DFT results

With DFT (r2SCAN), we obtain for a (100)-oriented surface of Ag$_2$GeS$_2$Te (No. 44) (8.3 Å film) an ionization energy of 5.65 eV.
Calculations on a (010)-oriented surface of InGa$_2$PSb$_2$ (No. 8) (6.4 Å film) with DFT (LDA) yield an ionization energy of 4.89 eV.
With DFT (PBEsol), we obtain for a (100)-oriented surface of Mg$_2$HgZn$_2$Te$_5$ (No. 44) (4.4 Å film) an ionization energy of 5.47 eV.
With r2SCAN+D3(BJ), we obtain for the (100) surface of GaAlBAs3 (Imm2) (7.5 Å film) an ionization energy of 4.88 eV.
Calculations on a (010) slab of BeZnSe$_2$ (about 8 Å thick ({110} on the underlying cubic axes)) with LDA+SOC yield an ionization energy of 5.84 eV.
With HSE06+D3, we obtain for a sheet of PoHgSe2 (C2/m) (1 layer) an ionization energy of 5.87 eV.
Calculations on a (11$\bar{2}$0)-oriented surface of ordered Cd$_{0.5}$Hg$_{0.5}$O (No. 166) (3.5 Å film) with hybrid DFT (HSE06) yield an ionization energy of 6.67 eV.
With HSE12, we obtain for the (010) surface of Cs2BaCd2Te4 (C2/m) (9.4 Å film) an ionization energy of 4.39 eV.
Calculations on a (100)-oriented surface of IrBiS (No. 29) (9.2 Å film) with MVS yield an ionization energy of 4.75 eV.
With HISS, we obtain for a vanadium substitutional on zirconium in a sheet of ZrS$_2$ (11.1% V) (remark: doubtful) an ionization energy of 7.33 eV.
With N12, we obtain for the (11-20) surface of PbGeTeO6 (P312) (5.1 Å film) an ionization energy of 6.43 eV.
With DFT (r2SCAN), we obtain for a (110)-oriented surface of Ta$_2$SnO$_6$ (No. 12) (10.6 Å film) an ionization energy of 7.33 eV.
Calculations on the (001) surface of wolframite-type GaTaO4 (P2/c) (9.9 Å film) with DFT (PBEsol) yield an ionization energy of 6.97 eV.
Calculations on a (100)-oriented surface of Mg$_3$S$_2$Se (No. 71) (7.4 Å film) with DFT (r2SCAN) yield an ionization energy of 5.41 eV.
With BEEF-vdW, we obtain for the (11-20) surface of Ge3SeTe2 (P3m1) (6.1 Å film) an ionization energy of 5.24 eV.
Calculations on a neutral phosphorus-on-sulfur antisite defect (PS) in a sheet of YZnPS (32-atom cell) with r2SCAN+D3(BJ) (remark: doubtful) yield an ionization energy of 6.26 eV.
With DFT (PBEsol), we obtain for a (11$\bar{2}$0)-oriented surface of HgZn$_3$STe$_3$ (No. 156) (6.4 Å film) an ionization energy of 5.43 eV.
Calculations on a (010)-oriented surface of PbHfO$_3$ (No. 11) (6.9 Å film) with TASK yield an ionization energy of 5.58 eV.
With DFT (r2SCAN), we obtain for a (110)-oriented surface of Sr$_2$MgSb$_2$ (No. 36) (9.2 Å film) an ionization energy of 3.16 eV.
Calculations on a 2D sheet of Bi$_4$Sb$_2$S$_2$Te$_7$ (No. 1) (2 layers) with rVV10 (remark: doubtful) yield an ionization energy of 5.44 eV.
With hybrid DFT (HSE06), we obtain for a (010)-oriented surface of Ba$_3$In$_2$Bi$_4$ (No. 12) (4.9 Å film) (remark: doubtful: this k-mesh is coarse for a metal) an ionization energy of 3.09 eV.
With DFT (LDA), we obtain for a (100)-oriented surface of Zn$_2$NBr (No. 33) (15.5 Å film) an ionization energy of 5.97 eV.
Calculations on the (11-20) surface of GaAl4N2As3 (R3m) (5.5 Å film) with DFT (r2SCAN) (remark: doubtful: the cells may differ in a second way, such as a distortion that only some of them made, so their differences needn't come from the stated change) yield an ionization energy of 5.33 eV.
Calculations on a (100)-oriented surface of CaAg$_2$SnS$_4$ (No. 121) (12.2 Å film) with hybrid DFT (HSE06) yield an ionization energy of 6.36 eV.
With DFT (r2SCAN), we obtain for a nitrogen substitutional on oxygen (NO) in a sheet of NiO$_2$ (1 in 24) (remark: doubtful) an ionization energy of 8.55 eV.
Calculations on the (11-20) surface of LaSF (P-6m2) (16.4 Å film) with DFT (PBEsol) yield an ionization energy of 5.02 eV.
With HISS, we obtain for a (100)-oriented surface of Cd$_2$Zn$_3$SSe$_4$ (No. 5) (4.6 Å film) an ionization energy of 6.84 eV.
Calculations on a (001)-oriented surface of AuAlS$_2$ (No. 15) (5.8 Å film) with HSE12s yield an ionization energy of 6.60 eV.
With PBEsol+D3(BJ), we obtain for the (110) surface of MgZnS2 (I-42d) (9.8 Å film) an ionization energy of 6.20 eV.
Calculations on a (001)-oriented surface of CaV$_2$O$_6$ (No. 15) (8.3 Å film) with r2SCAN+D3(BJ) yield an ionization energy of 7.04 eV.
With r2SCAN+rVV10, we obtain for a (100)-oriented surface of Cs$_2$CuMnCl$_6$ (No. 139) (7.2 Å film) an ionization energy of 5.84 eV.
Calculations on a neutral tellurium-on-sulfur antisite defect (TeS) in a sheet of Hf$_3$S$_3$Se$_2$Te (36-atom cell) with hybrid DFT (HSE06) (remark: doubtful) yield an ionization energy of 5.93 eV.